Computed values

We ran LDA+U on post-perovskite manganese metagermanate (remark: not the ground state) and found that its calculated energy gap is 1.19 eV.
When BeP2 (P21/c) (+1% biaxial strain in the (010) plane, other dimensions held) is calculated with PBEsol, the calculated energy gap is 0.94 eV.
When Sc2Si4O11 (P-1) is calculated with DSH, the calculated energy gap is 8.43 eV.
We ran r2SCAN+rVV10 on V5AlC2 (Immm) and found that its calculated energy gap is 0.00 eV.
When SrPdF6 (R-3) is calculated with HSE06, the calculated energy gap is 4.63 eV.
We ran HSE06 on Sc2GaSb (Cmcm) (ε_[001] = -2.4%, uniaxial) and found that its calculated energy gap is 0.00 eV.
Experiment gives ZnSe (P63mc) a band gap of 2.83 eV (wurtzite, 300 K, direct). When wurtzite zinc selenide (initialized in the wurtzite phase) is calculated with GW (G0W0@r2SCAN), the calculated energy gap is 2.63 eV.
We ran PBEsol+D3(BJ) on SbSe2 (C2/m) (under biaxial strain of +2% in the (001) plane) and found that its calculated energy gap is 0.33 eV.
We ran HSE06 on K3NaAu2As2 (Pm) and found that its calculated energy gap is 1.31 eV.
When PtSiGe (I-4) is calculated with LAK, the calculated energy gap is 0.00 eV.
When CaPb2Br6 (R-3m) is calculated with r2SCAN+rVV10, the calculated energy gap is 3.03 eV.
When Hf5Mo4 (P-3m1) is calculated with HSE06, the calculated energy gap is 0.00 eV.
We ran LDA on C3Si (Pmma) (+4.5% biaxial strain in the (001) plane, other dimensions held) and found that its calculated energy gap is 0.65 eV.
When Fe5S6 (P-31c) is calculated with r2SCAN, the calculated energy gap is 0.00 eV.
In experiments on unstrained Cu2ZnGeSe4 (phase not stated), the band gap is 1.63 eV (direct). We ran PBE0-1/3 on stannite Cu2ZnGeSe4 (I-42m) (+0.75% biaxial strain in the (110) plane) and found that its calculated energy gap is 2.16 eV.
We ran r2SCAN on Mn3AlTe6 (Pm) (at 3 GPa) and found that its calculated energy gap is 0.00 eV.